lanthanum cobalt chromium oxide (La2CoCrO6) (R-3, No. 148) by r²SCAN+U => incompressibility 188 GPa
Fe4OF6 (C2/c, No. 15) by r²SCAN+U => shear modulus G 37.7 GPa, Young's modulus of elasticity 102 GPa, ν 0.35, theoretical density 4.62 g/cc, B 116 GPa, universal anisotropic index 0.37
Ba2NiPtN (P4/mmm) by r2SCAN => ε2 at 0.5 eV excluding the intraband (Drude) term 15, ε2 at 0.75 eV excluding the intraband (Drude) term 8.7, ε2 at 1 eV excluding the intraband (Drude) term 15, ε2 at 1.25 eV excluding the intraband (Drude) term 13, ε2 at 1.5 eV excluding the intraband (Drude) term 10, ε2 at 2 eV excluding the intraband (Drude) term 8.7
Ce2PICl (P3m1, No. 156) by r²SCAN+rVV10 => electronic density of states N(EF) with SO coupling 0.45 per eV per atom
thallium silver fluoride (TlAgF4) (Cmmm, No. 65) by r²SCAN shifted to the HSE06 gap => calculated absorption edge offset above Eg 0.09 eV, direct-transition absorption onset at α = 10 × 10⁴ cm⁻¹ 2.47 eV, direct optical absorption coefficient α at λ = 589 nm 6.8 per μm, limiting efficiency of a 0.5-micrometre-thick solar cell based on the direct absorption spectrum 29.7 %
SmAsS (Pnma, No. 62) by r2SCAN => mean Bader charge on samarium atoms 1.85 e, mean Bader charge on arsenic atoms -0.54 e, mean Bader charge on sulfur atoms -1.31 e
CaZn4Al2 intermetallic (I4/mmm, No. 139) by r2SCAN => ε2 at 0.5 eV excluding the intraband (Drude) term 81, ε2 at 0.75 eV excluding the intraband (Drude) term 58, ε2 at 1 eV excluding the intraband (Drude) term 56, ε2 at 1.25 eV excluding the intraband (Drude) term 50, ε2 at 1.5 eV excluding the intraband (Drude) term 41, ε2 at 2 eV excluding the intraband (Drude) term 28
C14H17NO6S (P-1, No. 2) by r²SCAN+rVV10 => first-neighbor distance r(H–O) 1.01 angstrom, first-neighbor distance r(H–N) 1.02 angstrom, first-neighbor distance r(C–H) 1.08 angstrom, first-neighbor distance r(C–O) 1.23 angstrom, nearest-neighbour C–C distance 1.34 angstrom, first-neighbor distance r(O–S) 1.43 angstrom
YMn2Si (R3m) by r2SCAN => g(EF) 0.44 per eV per atom
cerium plutonium oxide (Ce4PuO10) (I4/mmm, No. 139) by r2SCAN => formation energy -3.69 eV/atom
Sc6Ga2CN (Fm-3m, No. 225) by r2SCAN => unscreened Drude plasma energy 2.37 eV, lowest plasmon energy ħω_pl 0.51 eV, onset of interband transitions 0.81 eV, extent of the optically clear region above the plasmon energy 0.30 eV, total solar absorptance of an opaque surface 53 %, luminous transmittance of a 10 nm thick film 23 %
ZrNb3Sn2C2 (P3m1) by r2SCAN => 5p orbital population per Sn atom (occupied states) 2.7, Sn 5p-band center vs. EF (occupied states) -3.52 eV, 2p orbital population per C atom (occupied states) 3.2, C 2p-band center vs. EF (occupied states) -4.39 eV
BaPdAgAu intermetallic (R3m, No. 160) by r2SCAN => unsigned quadrupole coupling constant (QCC) of Pd 164 MHz, highest Pd NQR frequency 49.3 MHz, electric field gradient Vzz at Ag 12.7 ×10²¹ V/m², Ag-site field-gradient asymmetry parameter 0.00
Tl-1201 (TlBa2CuO5) by r2SCAN => volume-normalized absorption cross section of a small nanosphere in water (400–700 nm) 11 μm²/μm³, volume-normalized absorption cross section of a small nanosphere in water (700–1350 nm) 16 μm²/μm³
BaPbTeO6 (P312, No. 149) by r2SCAN => volume 16.7 A^3/atom
Mg8Ni2Rh intermetallic (C2/m, No. 12) by r2SCAN => unscreened Drude plasma energy 4.57 eV, minimum unscreened ħω_p over polarizations 4.18 eV, lowest plasmon energy ħω_pl 12.82 eV, −Re(ε)/Im(ε) at a wavelength of 633 nm 0.22, total solar absorptance of an opaque surface 34 %, luminous transmittance of a 10 nm thick film 22 %
V2Mn3Si (Cmmm) by r2SCAN (remark: metallic, and in good metals electrons carry most of the heat) => K/μ 1.22, longitudinal acoustic velocity 5.93 km/s, shear wave velocity 3.71 km/s, mean acoustic wave velocity 4.09 km/s, Debye temperature (ΘD) 514 K, minimum lattice thermal conductivity 1.3 W/(m K)
lithium uranium selenide (Li8USe6) (R-3, No. 148) by HSE06 => calculated Eg 2.71 eV
InGa14Bi (Amm2) by r2SCAN => mean In Bader volume 24.2 Å³, mean Ga Bader volume 19.2 Å³, mean Bi Bader volume 30.6 Å³
CaSO3 (P21/m) by r2SCAN => mean Bader charge on calcium atoms 1.68 e, mean Bader charge on sulfur atoms 2.60 e, mean Bader charge on oxygen atoms -1.43 e
CaSbO2I (Cmcm), 121Sb Mössbauer spectrum by r2SCAN => Sb Mössbauer isomer shift with respect to InSb -4.69 mm/s, quadrupolar coupling constant at the Sb nucleus 10.67 mm/s, electric field gradient Vzz at Sb -24.3 ×10²¹ V/m², Sb-site field-gradient asymmetry parameter 0.18
SrAg2Al intermetallic (Pnma, No. 62) by r2SCAN => CIELAB lightness L* 84, CIELAB a* -3, b* 0.00, C* (CIELAB color) 3
Ag5GaAl2 intermetallic (Immm, No. 71) by r2SCAN => unsigned quadrupole coupling constant (QCC) of Al 3.99 MHz, highest Al NQR frequency 1.09 MHz
Mn2Co2NiPtAl2 (P-4m2, No. 115) by r2SCAN => volume-normalized absorption cross section of a small nanosphere in water (400–700 nm) 12 μm²/μm³, volume-normalized absorption cross section of a small nanosphere in water (700–1350 nm) 9.4 μm²/μm³